At the TASK on r2SCAN geometries level, InSb (F-43m) with Cd on 6.25% of the In sites (9.0×10²⁰ cm⁻³) (periodic array of neutral dopants, at the undoped r2SCAN+rVV10 lattice, no spin-orbit coupling) (remark: not checked against measurements) shows a VBM position above EF of 0.307 eV and an EC − EF of 0.740 eV.
At the HSE06 on r2SCAN geometries level, GaAlAs2 (P-4m2) with a substitutional Si concentration of 6.8×10²⁰/cm³ (3.12% of As lattice sites) (ordered alloy, periodic array of neutral dopants, at the undoped r2SCAN lattice, no spin-orbit coupling) (remark: not checked against measurements) shows a VBM position above EF of 0.186 eV and an EC − EF of 1.917 eV.
At the LAK on r2SCAN geometries level, germanium-doped InSb (F-43m) with a dopant concentration of 9.0×10²⁰ atoms/cm³ (6.25% of the antimony replaced) (periodic array of neutral dopants, at the undoped r2SCAN+rVV10 lattice, no spin-orbit coupling) (remark: not checked against measurements) shows a VBM position above EF of 0.296 eV and an EC − EF of 0.579 eV.
At the TASK on r2SCAN geometries level, cadmium-doped AlSb (F-43m) with a dopant concentration of 5.4×10²⁰ atoms/cm³ (3.12% of the aluminum replaced) (periodic array of neutral dopants, at the undoped r2SCAN+rVV10 lattice, no spin-orbit coupling) (remark: not checked against measurements) shows a VBM position above EF of 0.161 eV and an EC − EF of 2.172 eV.
According to TASK on r2SCAN geometries, copper-doped CdTe (F-43m) with a dopant concentration of 9.0×10²⁰ atoms/cm³ (6.25% of the cadmium replaced) (periodic array of neutral dopants, at the undoped r2SCAN+rVV10 lattice, no spin-orbit coupling) (remark: not checked against measurements) has an εv − εF for the undoped host with a jellium background at matched hole concentration of 0.198 eV.
At the r²SCAN level, AlSb (F-43m) with Cd on 6.25% of the Al sites (1.1×10²¹ cm⁻³) (periodic array of neutral dopants, at the undoped r2SCAN+rVV10 lattice, no spin-orbit coupling) (remark: not checked against measurements) shows a Fermi level position below the VBM in a rigid-band model of the undoped host with the same number of holes of 0.272 eV and a N(EF) of the undoped host with rigid bands at the same hole concentration of 6.2e+21 per eV per cm³.
At the TASK on r2SCAN geometries level, GaSb (F-43m) with Zn on 3.12% of the Ga sites (5.5×10²⁰ cm⁻³) (periodic array of neutral dopants, at the undoped r2SCAN+rVV10 lattice, no spin-orbit coupling) (remark: not checked against measurements) shows an εv − εF for the undoped host with a jellium background at matched hole concentration of 0.272 eV.
According to r²SCAN, BAs (F-43m) with Mg on 3.12% of the B sites (1.1×10²¹ cm⁻³) (periodic array of neutral dopants, at the undoped r2SCAN lattice, no spin-orbit coupling) (remark: not checked against measurements) has a VBM position above EF of 0.310 eV and an EC − EF of 1.496 eV.
According to r²SCAN, c-Ge (Fd-3m) at a substitutional Cd doping level of 6.8×10²⁰ cm⁻³ (atomic fraction 1.56%) (periodic array of neutral dopants, at the undoped r2SCAN lattice, no spin-orbit coupling, conduction band edge taken at L) (remark: not checked against measurements) has a Fermi level position below the VBM in a rigid-band model of the undoped host with the same number of holes of 0.495 eV and a N(EF) of the undoped host with rigid bands at the same hole concentration of 4.8e+21 per eV per cm³.
At the r²SCAN level, heavily mercury-doped InAs (F-43m, 1.1×10²¹ dopant atoms/cm³ on 6.25% of the indium sites) (periodic array of neutral dopants, at the undoped r2SCAN+rVV10 lattice, no spin-orbit coupling) (remark: not checked against measurements) shows an εv − εF for the undoped host with a jellium background at matched hole concentration of 0.280 eV.
According to TASK on r2SCAN geometries, ZnTe (F-43m) with N on 6.25% of the Te sites (1.1×10²¹ cm⁻³) (periodic array of neutral dopants, at the undoped r2SCAN+rVV10 lattice, no spin-orbit coupling) (remark: not checked against measurements) has a Fermi level position below the VBM in a rigid-band model of the undoped host with the same number of holes of 0.258 eV and a N(EF) of the undoped host with rigid bands at the same hole concentration of 6.8e+21 per eV per cm³.